DFT results

Compound & Space group & System & Method & Remark & Result \\
\hline
O vacancy holding one H in amorphous In-Sb oxide (In:Sb = 5:1) & - & Fermi level at the CB minimum, reservoirs ½O2 and ½H2 & HISS & a learned potential made the glass; not checked against measurements; some of its traps are shallow in r2SCAN, and may ionise in a larger cell & formation energy spread (1σ) over sites at charge -1 0.34 eV \\
a-In-Ga-O (cation ratio In:Ga = 1:1) & - & O atom (bonded to 1 In and 3 Ga; 3.97 Å from the defect) at an O vacancy holding two H (charge +2; as one H on metal and a hydroxyl; the missing O was bonded to 2 In and 1 Ga; nearest metals Ga at 1.8 Å, In at 2.3 Å, In at 2.9 Å, In at 3.7 Å and Ga at 3.7 Å) & HSE06 on r2SCAN geometries & such values missed their lab check; a learned potential made the glass & C_Q(¹⁷O) 2.02 MHz \\
inward diffusion of F at the Ni/Si-terminated NiSi(111) surface & - & axes b < a < c, the most weakly bound atom of an adsorbed layer of 10.4 F atoms/nm² (8 per cell), with the others left on the surface, from its most stable site on the surface to that up to 2.15 Å deep & rev-vdW-DF2 + harmonic transition-state theory & not checked against measurements; metastable, as a structure with a displaced host atom lies lower; the saddle leads to a state with another adatom moved & lg(k/s⁻¹) at 200 °C -22.0; lg(k/s⁻¹) at 300 °C -15.9; lg(k/s⁻¹) at 400 °C -11.7 \\
cubic AlOs & Pm-3m & unsupported 0.42-nm-thick nanosheet with (110) faces, made, 2-layer slab & r2SCAN meta-GGA & this method missed its lab check on elements' work functions & electron work function 4.76 eV \\